First-principles data

crystal; case; method; remark; ΔH_298 with respect to the isolated reactants [kJ/mol]
reactant complex of the gas-phase abstraction Co(EtCp)2 + OH → Co(cyclo[C(CHCH3)CHCHCHCH])(EtCp) + H2O; triplet state; r2SCAN-D4//ωB97X-D3(BJ); not checked against measurements; -139.3
Ti(OH)F3···H2O precursor complex on the gas-phase protolysis pathway to Ti(OH)2F2 + HF; singlet state; ωB97M-V//ωB97X-D3(BJ); not checked against measurements; -43.9
the product complex of the gas-phase ligand exchange Ru(CH2CHCH2)2(cod) + SiH2Cl2 → Ru(CH2CHCH2)(cod)Cl + SiH2ClCH2CHCH2; "singlet; cod: 1,5-cyclooctadiene"; ωB97M-V//ωB97X-D3(BJ); not checked against measurements; 3.7
the reactant complex of the gas-phase protolysis VCl4 + HN(CH3)2 → V(N(CH3)2)Cl3 + HCl; doublet; PW6B95-D3(BJ)//ωB97X-D3(BJ); not checked against measurements; -84.2
reactant complex of the gas-phase abstraction Ni(Me-amd)2 + OH → Ni(CH3NC(CH3)NCH2)(Me-amd) + H2O; "doublet; Me-amd: N,N'-dimethylacetamidinate"; ωB97M-V//ωB97X-D3(BJ); not checked against measurements; -151.8
the reactant complex of the gas-phase ligand exchange Nb(N(CH3)2)5 + AlH(CH3)2 → NbH(N(CH3)2)4 + Al(N(CH3)2)(CH3)2; singlet; PBE0-D3(BJ)//ωB97X-D3(BJ); not checked against measurements; -81.8
reactant complex of the gas-phase reaction MoH2Cp2 + Si(NH2)(OSiH3)3 → MoH(NH2)Cp2 + SiH(OSiH3)3; "singlet; second reactant: a molecular model of an amino group on oxide; surface modeled: silicon oxynitride"; r2SCAN-D4//ωB97X-D3(BJ); not checked against measurements; -35.0
reactant complex of the gas-phase ligand exchange Ru(CH3)Cp(CO)2 + AlCl3 → Ru(CH3)Cl(CO)2 + AlCpCl2; singlet state; ωB97M-V//ωB97X-D3(BJ); not checked against measurements; -64.8